ScFe4Al8 [I4/mmm, no. 139], Ru atom occupying a Fe lattice site (Ru_Fe), 1 in every 8 substituted; GAM; density of states N(E) averaged over approximately EF ± 0.4 eV 0.558 states/eV per atom; degree of spin polarisation around EF -34.64 %; total spin moment per cell 12.24 μ_B; largest on-site spin moment 2.020 μ_B
Mg3RhPt2 [P-3m1], Cd substituting for Mg (next to 4 Pt and 4 Rh), 1 in 24; DFT-r2SCAN; density of states N(E) averaged over approximately EF ± 0.4 eV 0.231 states/eV per atom
Pd4CuAg [P-1, no. 2]; DFT (LDA); density of states N(E) averaged over approximately EF ± 0.4 eV 1.283 states/eV per atom
Hf2WTiC4 [R3m, no. 160], O atom occupying a C lattice site (O_C) (next to 3 Hf and 3 W), 1 in every 16 substituted; DFT-PBEsol; density of states N(E) averaged over approximately EF ± 0.4 eV 0.214 states/eV per atom
Y5Ru2Ga [Fmmm, no. 69], Al atom occupying a Ga lattice site (Al_Ga), 1 in every 4 substituted; DFT-HSE06; density of states N(E) averaged over approximately EF ± 0.4 eV 0.597 states/eV per atom
Mg3Pd2Ag3 [P-62m, no. 189]; DFT-PBEsol; density of states N(E) averaged over approximately EF ± 0.4 eV 0.323 states/eV per atom
Zr3Ni [Cmcm, no. 63], Zn atom occupying a Ni lattice site (Zn_Ni), 1 in every 6 substituted; DFT-HSE06; density of states N(E) averaged over approximately EF ± 0.4 eV 0.837 states/eV per atom
SrCoSi [P4/nmm, no. 129], neutral Sr-site vacancy (V_Sr), 24-atom supercell; r²SCAN-L; density of states N(E) averaged over approximately EF ± 0.4 eV 0.632 states/eV per atom